Simulation summary

PtAu$_2$Zn$_3$ [P4/mmm, #123]
functional: SG4
ΔE$_f$: -0.3 eV/atom

SrPb2O2Cl2 [C2/m]
functional: r²SCAN+rVV10
ΔE$_f$: -2.0 eV/atom

KSbTe2 [R-3m]
functional: DFT-PBEsol
ΔE$_f$: -0.5 eV/atom

Cd2SiS4 [I-42m]
functional: DFT-PBEsol
ΔE$_f$: -0.7 eV/atom

Cu$_2$AgZn [P4/mmm, #123]
functional: DFT-r2SCAN
ΔE$_f$: 0.0 eV/atom

La$_4$Te$_3$SeS$_2$ [Pm, #6]
functional: PET-OMat-S+D3(BJ) (machine-learned potential)
ΔE$_f$: -1.7 eV/atom

AgSb$_2$Sn [P4mm, #99]
functional: DFT-PBEsol
ΔE$_f$: 0.1 eV/atom

In$_2$Ga$_2$SbN$_5$ [R3m, #160]
functional: PET-OMat-S (machine-learned potential)
ΔE$_f$: 0.1 eV/atom

MoGe [Pm$\bar{3}$m, #221]
functional: DFT-r2SCAN
ΔE$_f$: 0.2 eV/atom

Cd$_3$Zn$_3$O$_2$Te$_4$ [Cm, #8]
functional: DFT-r2SCAN
ΔE$_f$: -0.6 eV/atom

Ga$_2$Al$_5$P$_4$Sb$_3$ [R3m, #160]
functional: SCAN+rVV10
remark: doubtful: it includes the strain energy of another functional's geometry
ΔE$_f$: -0.4 eV/atom

SrIrRhB$_2$ [I$\bar{4}$m2, #119]
functional: DFT-HSE06
ΔE$_f$: -0.7 eV/atom